Computed values

Sc-doped wurtzite GaN with Sc on 8.33% of cation sites, (0001)-oriented film at -1% biaxial strain, single Ga44Sc4N48 special quasirandom structure; r2SCAN+rVV10 (remark: not checked against measurements); electromechanical coupling kt² 1.8 %
slab model of the monoclinic Hf0.5Zr0.5O2 (-111) surface (P21/c, free-standing, 5 cation layers), alternating Hf and Zr planes, 4 H2O adsorbed per 44 Å² cell on each surface; r2SCAN+rVV10 (remark: not checked against measurements; some molecules are loosely bound and turn easily; sensitive to the arrangement of H); mean bond length of O bound to 3 cations (at the face with the higher vacuum level) 2.13 Å; mean Bader charge of O bound to 3 cations (at the face with the higher vacuum level) -1.32 e; mean bond length of O bound to 4 cations (at the face with the higher vacuum level) 2.18 Å; mean Bader charge of O bound to 4 cations (at the face with the higher vacuum level) -1.35 e; mean bond length of OH bound to 1 cation (at the face with the higher vacuum level) 2.17 Å; mean Bader charge of OH bound to 1 cation (at the face with the higher vacuum level) -0.70 e
wurtzite zinc oxide [P6_3mc, hexagonal], complex of Li substituting for Zn and a vacancy on the Zn sublattice, charge -2, spin 1/2, about C1 symmetry, nucleus: Zn with 4 O at 1.95 to 1.97 Å, 1.97 Å from the atom with the most spin; HSE06 hybrid DFT; quadrupole coupling eQVzz/h of ⁶⁷Zn 11.3 MHz; field-gradient asymmetry η 0.36; net spin on the atom (in its Voronoi cell) 0.004 electrons; net s spin on the atom (in its PAW sphere) -0.005 electrons; net p spin on the atom (in its PAW sphere) -0.007 electrons; net d spin on the atom (in its PAW sphere) 0.015 electrons
gas-phase dissociative electron attachment e⁻ + SnMe3(CH2tBu) → SnMe3⁻ + CH2tBu; PBE0-D3(BJ)//ωB97X-D3(BJ) (remark: not checked against measurements); thermochemical threshold energy at 0 K 1.29 eV
6-cation-layer free-standing (001) slab of C2/m θ-Al2O3, indexed on a 11.8 × 2.9 × 5.6 Å cell, 2×1 cell, with 1 × (O replaced by 2 F) on each face per 34 Å² cell; LDA on r2SCAN+rVV10 geometries (remark: not checked against measurements); surface energy (mean of both faces, relative to the crystal and free HF and H2O at 0 K) 0.9 J/m²; energy relative to the bulk α (corundum, R-3c) phase and free HF and H2O at 0 K 279.7 meV per cation; energy of the crystal that it was cut from relative to the bulk α (corundum, R-3c) phase 127.8 meV per cation; energy change from the bare film (per O replaced by 2 F, taking up HF and giving off H2O, negative if favorable) -3.809 eV; magnitude of the difference between its faces' vacuum levels 0.00 eV
polar Pca2₁ phase of Hf0.5Zr0.5O2 with 3.12 cat.% Ca and compensating vacancies on 1.56% of O sites, film orientation (001), biaxial strain -3%, alloy model: one Zr16Hf15CaO63 SQS, domain state: single, tensor axes: 1 = long axis, 3 = P direction from the fluorite reference; r2SCAN meta-GGA (remark: not checked against measurements; functionals disagree widely); piezoelectric constant e33 -0.24 C/m²
cubic aluminum phosphide, Cu interstitial, q = +1, no scattering by free electrons or holes; r2SCAN + T-matrix and Boltzmann transport (remark: this method missed its lab check on dopants that give free carriers; the defect's scattering is probably a little low); threshold defect concentration (lowering the lattice thermal conductivity at 300 K by 10%) 3.3e+18 cm⁻³; threshold defect concentration (lowering the lattice thermal conductivity at 300 K by 50%) 7.6e+19 cm⁻³
diamond cubic Si [Fd-3m], Ge on Si's site next to interstitial F, charge +1, C1 but nearly Cs symmetry, local vibrational mode: the only one, an asymmetric Si-F-Si stretch; HSE06 at r2SCAN's lattice; harmonic wavenumber (64-site cell, one k-point) 621 cm-1
(001)-oriented polar orthorhombic Hf0.5Zr0.5O2 (space group Pca2_1) between short-circuited oxygen-terminated RuO2(100) electrodes, 8 cation planes thick, ordered alloy, rutile RuO2 strained to fit the film, abrupt single-domain model, polarization counted from cubic fluorite; spin-polarized r2SCAN+rVV10 on geometries relaxed without spin (remark: the same calculation in HSE06 missed its lab check; sensitive to spin; the film became distorted at an interface); electron barrier (interface that the polarization points away from) 3.71 eV; electron barrier (interface that the polarization points toward) 1.98 eV; hole barrier (interface that the polarization points away from) 0.88 eV; hole barrier (interface that the polarization points toward) 2.60 eV
SiH2 adsorbate on the (101) surface of α-cristobalite SiO2 bearing 2.4 Me3SiO– and 2.4 OH groups per nm², coverage 0.61 per nm², reacted: SiCH5 (with CH3 from the surface, on Si); ωB97M-V//r2SCAN+rVV10 (remark: not checked against measurements; one of several forms of this termination; other products may be lower); reactive adsorption energy from the gas (negative if exothermic) -2.42 eV
F⁻-induced cleavage of the Ge–O bond in a Ge(OH)2F-OSiH3 cluster representing the oxide of SiGe in water, 3 additional explicit H₂O, etchant at 1 mol L⁻¹, associative reaction path; ωB97M-V/SMD//B3LYP-D4 (remark: this method missed its lab check); Gibbs energy of the third intermediate relative to the separated reactants (adduct, 25 °C) 14.4 kJ/mol; Gibbs energy of the fourth transition state relative to the separated reactants (Ge-O breaks, 25 °C) 17.0 kJ/mol; Gibbs energy of the product complex relative to the separated reactants (25 °C) -13.1 kJ/mol
fcc Rh(111) roughened by a two-layer-high mound of about one monolayer of its own atoms, A = 100 Å² per surface cell; r2SCAN + Boltzmann transport (remark: this method missed its lab check); diffuseness 1 - p of electron scattering (share of drift momentum lost, 0 if specular) 0.939; added resistivity times thickness per surface of a thick film 4.87 μΩ cm nm
pristine ruthenium (0001) substrate, Ru atom (in C9H9O3Ru; bonded to 7 C) of the adsorbed product of the step Ru(dmbd)(CO)3 → C9H9O3Ru* + H* (Ru(dmbd)(CO)3 dissociates at a C-H bond of one of the diene's methyls; dmbd = 2,3-dimethylbutadiene), 0.99 nm⁻² coverage; r2SCAN ΔSCF on r2SCAN+rVV10 geometries (remark: its lab check passed, but had no case like this; the product may have lower forms; a charge-transfer final state, so the main line may lie higher; less sure for a transition metal in a compound); core-level Ru 3d5/2 binding energy (from the Fermi level, calibrated to one measured line) 281.27 eV; core-level Ru 3d5/2 binding-energy shift (relative to the substrate's own line) 1.28 eV; final-state (screening) part of the Ru 3d5/2 shift (relative to the substrate's own line) 0.68 eV
SiCl2F* → SiClF* + Cl* on Ru/Si-terminated RuSi(110) with the CsCl structure; optB88-vdW//rev-vdW-DF2 (remark: not checked against measurements); reaction energy (each species adsorbed separately) 0.49 eV
monoclinic (P21/c) Hf0.5Zr0.5O2 with La on 3.12% of the cation sites, Sc on 3.12% of the cation sites and compensating vacancies on 1.56% of the O sites, stress-free, one quasi-random Hf15Zr15LaScO63 cell; HSE06 on r2SCAN+rVV10 geometries (remark: not checked against measurements); highest filled level relative to the polar Pca21 phase's (aligned at the anions) 0.03 eV; lowest empty level relative to the polar Pca21 phase's (aligned at the anions) 0.13 eV
gas-phase reaction HfCpCl3 + HOSiH2OSiH2OH → Hf(OSiH2OSiH2OH)CpCl2 + HCl, second reactant: a molecular model of a pair of neighbouring silanols; surface modeled: silica; PBE0-D3(BJ)//ωB97X-D3(BJ) (remark: not checked against measurements; the saddle lies below the separated products; a proton relay through the neighboring OH wasn't searched, and can be far lower; another of the model's groups binds in the highest saddle, which may lie too low); activation enthalpy at 298 K (from separated reactants, singlet path) -32.4 kJ/mol
non-crystalline In-Zn oxide of metal composition In:Zn = 1:1, In atom (neighbours O at 2.15, 2.17, 2.19 and 2.24 Å; H at 1.80 Å; nearest metal Zn at 2.96 Å; 1.8 Å from the defect) at interstitial H (charge -1; as H on metal; nearest metals In at 1.8 Å, Zn at 2.3 Å, Zn at 2.7 Å, Zn at 2.9 Å and Zn at 3.0 Å); HSE06 on r2SCAN geometries (remark: such values missed their lab check, which had only other elements; a learned potential made the glass; usually not the lowest form at this charge; includes a lasting rearrangement of the glass); quadrupole coupling C_Q of ¹¹⁵In 236 MHz; field-gradient asymmetry η 0.62
amorphous In-Ga-Zn oxide (In:Ga:Zn = 1:3:2), O atom (bonded to 1 In and 2 Ga at 1.86 to 2.05 Å), defect-free, quenched sample 5; r2SCAN meta-GGA (remark: such values missed their lab check; a learned potential made the glass); quadrupole coupling C_Q of ¹⁷O 4.71 MHz; field-gradient asymmetry η 0.58
O_i near the a-HfO2/a-In3GaZn2O8 interface, 1.0 Å into the amorphous HfO2 from interface 1, bonded to 1 In + 2 O at charge +2, bonded to 1 Hf + 1 In + 1 Zn at charge -2, Fermi level at the VBM of amorphous In3GaZn2O8, against O2 molecules; HISS (remark: one site in one model; not checked against measurements); formation energy (charge +2) -0.70 eV; formation energy (charge +1) -0.92 eV; formation energy (charge 0) 0.65 eV; formation energy (charge -1) 3.22 eV; formation energy (charge -2) 4.87 eV
GaMe3 adsorbed on Ge(100)-(2×1), with one Cl on each dimer atom, coverage 0.78 per nm², reacted: split into GaC2H6Cl (with Cl from the surface, unbound) and CH3 (on Ge), 1 Ga-C bond opened; RPBE-D3//r2SCAN+rVV10 (remark: not checked against measurements; other products may be lower); reactive adsorption energy from the gas (negative if exothermic) -1.09 eV
pristine iridium (111) substrate, C atom (bonded to H and 2 C, and to Ir of the surface; one of 5 alike) of intact adsorbed aniline, 0.98 nm⁻² coverage; r2SCAN+rVV10; bond length C-H 1.09 Å; shortest bond length C-C 1.43 Å; longest bond length C-C 1.48 Å; bond length C-Ir (to the surface) 2.18 Å; height above the adsorbate-free surface's top heavy atom 2.2 Å
4H-silicon carbide, complex of a vacancy on the Si sublattice and the H interstitial, 4H polytype, charge -1, C3v symmetry, local vibrational mode: the 2nd highest of 3, a bend or wag of H across its bond to C, 2-fold degenerate; PBEsol at r2SCAN's lattice (remark: the ground state's spin is unsure); harmonic wavenumber 978 cm-1
gas-phase electron-impact dissociative ionization e + GaH(PH3) → Ga(PH3)⁺ + H + 2e; ωB97M-V//ωB97X-D3(BJ) (remark: not checked against measurements); thermochemical threshold energy at 0 K 8.14 eV
amorphous oxide with a metal composition of In:Ga:Zn = 1:1:2, O atom (of a hydroxyl; neighbours Zn at 1.97 Å (which has 4 O), In at 2.13 Å (6 O); H at 0.986 Å; 0.99 Å from the defect) at interstitial H (charge +1; as a hydroxyl; nearest metals Zn at 2.6 Å, In at 2.6 Å, In at 2.8 Å, Zn at 2.8 Å and Ga at 3.0 Å), 1 eV broadening applied, energy calibrant: measured ZnO peak; r2SCAN with a full core hole (remark: such values missed their lab check; a learned potential made the glass); onset of the O K-edge absorption (where the cross-section reaches 0.25 Mb) 532.88 eV; centroid of the O K-edge absorption (over 528 to 548 eV) 539.40 eV; peak energy of the O K-edge absorption (1st of 3 peaks) 536.8 eV; peak energy of the O K-edge absorption (2nd of 3 peaks) 538.8 eV; peak energy of the O K-edge absorption (3rd of 3 peaks) 546.5 eV
formation of Rh(CO)2* and CH3NC(CH3)NCH2* from Rh(CH3NC(CH3)NCH2)(CO)2* on RhAl(110) terminated by both Al and Rh atoms; harmonic transition-state theory on rev-vdW-DF2 (remark: this method missed its lab check on barriers); log10 of the forward rate constant in s⁻¹ (200 °C) 10.2; log10 of the forward rate constant in s⁻¹ (300 °C) 10.6; log10 of the forward rate constant in s⁻¹ (400 °C) 10.9; log10 of the backward rate constant in s⁻¹ (300 °C, per site at unit coverages) 4.1
clean (111) surface of copper, Hf(NO3)4 adsorbed on a full inhibitor layer of acetylacetone (enol) (bound by Hacac → C5H7O2* + ½ H2; 2.7 per nm²), 1.48 nm² of surface per supercell; rev-vdW-DF2//r2SCAN+rVV10 (remark: not checked against measurements; the inhibitors move aside, over an unknown barrier); molecular adsorption energy (negative if bound) -1.17 eV
non-crystalline In-Ga oxide of metal composition In:Ga = 2:1, O atom (neighbours Ga at 1.86 Å (which has 3 O), In at 2.10 Å (5 O), In at 2.16 Å (5 O); 3.18 Å from the defect) at an O vacancy holding one H (charge 0; as H on metal; the missing O was bonded to 2 In and 1 Ga; nearest metals In at 1.9 Å, In at 2.0 Å, Ga at 2.7 Å, In at 3.4 Å and In at 3.6 Å); HSE06 on r2SCAN geometries (remark: not checked against measurements; a learned potential made the glass; it may ionize in a larger cell; this form is never the stable one in HSE06); isotropic ¹⁷O hyperfine coupling -39.0 MHz; principal ¹⁷O hyperfine value (smallest in size) -25.1 MHz; principal ¹⁷O hyperfine value (middle in size) -26.1 MHz; principal ¹⁷O hyperfine value (largest in size) -65.6 MHz
dissociation of adsorbed SiHI2 into SiHI* and I* on Si-terminated TaSi2(10-12); harmonic transition-state theory on rev-vdW-DF2 (remark: this method missed its lab check on barriers; no saddle, as the path falls straight to the products); log10 of the forward rate constant in s⁻¹ (200 °C) 11.2; log10 of the forward rate constant in s⁻¹ (300 °C) 11.3; log10 of the forward rate constant in s⁻¹ (400 °C) 11.4
gas-phase reaction HfCl4 + Si(OCH3)(OSiH3)3 → Hf(OSi(OSiH3)3)Cl3 + CH3Cl, second reactant: a molecular model of a methoxy group; surface modeled: silica; transition-state theory with Eckart tunneling on r2SCAN-D4//ωB97X-D3(BJ) (remark: not checked against measurements; another of the model's groups binds in the highest saddle, which may lie too low); log10 of the rate constant in cm³ molecule⁻¹ s⁻¹ (100 °C, high-pressure limit) -36.1; log10 of the rate constant in cm³ molecule⁻¹ s⁻¹ (200 °C, high-pressure limit) -32.0; log10 of the rate constant in cm³ molecule⁻¹ s⁻¹ (300 °C, high-pressure limit) -29.2; log10 of the rate constant in cm³ molecule⁻¹ s⁻¹ (400 °C, high-pressure limit) -27.2
SiCl3CH3(ads) → SiCl2CH3(ads) + Cl(ads) on the Mo(110) surface; r2SCAN+rVV10//rev-vdW-DF2 (remark: the same calculation in rev-vdW-DF2 missed its lab check; the saddle is mainly another motion than the bond's breaking); activation barrier from the adsorbed reactant 0.21 eV; energy of the transition state relative to the gas-phase reactant -0.59 eV
amorphous SiO2 with one OH group to six Si (modelled as Si36O75H6), one triplet O2 molecule; transition-state theory on PBE0-D3(BJ) on r2SCAN+rVV10 geometries (remark: not checked against measurements; the glass is a bond-switching model; the search can miss sites where the gas takes an electron or reacts; uncertain by an order of magnitude or more; a real film may be far more permeable); log10 of the permeability in mol/(m s Pa) (dilute gas, 25 °C, median over 5 cells) -29.5; log10 of the permeability in mol/(m s Pa) (dilute gas, 200 °C, median over 5 cells) -23.9; log10 of the permeability in mol/(m s Pa) (dilute gas, 400 °C, median over 5 cells) -21.1
amorphous HfO2 with 6.7 OH/nm², reaction Hf(NMe2)4 → HfC8H24N4(H)* (in which the surface's O-H bond parts, with what it took from the surface in brackets; Hf(NMe2)4 = tetrakis(dimethylamido)hafnium) at a full inhibitor layer of methoxytrimethylsilane (bound by SiMe3(OMe) + H* → SiC3H9* + CH4O; 2.5 per nm²), less one molecule per cell,, 1.19 nm² of surface per supercell; rev-vdW-DF2//r2SCAN+rVV10 (remark: not checked against measurements; from a constrained structure, not a true saddle; one patch of a glass that a learned potential made); transition-state energy (relative to the separated reactants) -0.44 eV; activation barrier (from the adsorbed state) 0.39 eV; shift of the transition-state energy by the inhibitor (inhibited less uninhibited surface, each at its best site) 1.43 eV